Simulation summary

DFT-LDA run on Mg2Hg2Se3Te [P3m1] (remark: doubtful: the gap is so narrow that the bands may be crossed or inverted) finished: calculated smallest valence-to-conduction band gap at the same k-point = 0.045 eV